| formula | space group | case | functional | remark | result |
|---|---|---|---|---|---|
| Bi5Sb3S12 | Pm | - | r2SCAN+D3(BJ) | - | hole effective mass (harmonic mean over directions) 2.367 m_e; Sb2S3–Bi2S3 mixing energy (Pnma endmembers as reference) 5.025 meV per atom |
| Ru3Co3Ni2Al4 | P2/m | (100) surface, 12.1 Å film | SevenNet-l3i5 (machine-learned potential) | - | surface energy 2.08 J m⁻² |
| RuTa2W2 | I4/mmm | neutral missing W atom (V_{W}), supercell size: 25 atoms, reference: pure elements | DFT (LDA) | doubtful: it includes the strain energy of another functional's geometry | E_form 3.57 eV |
| Ti6C3S2 | C2/m | - | DFT-PBEsol | - | formation energy from the elements -1.16 eV per atom |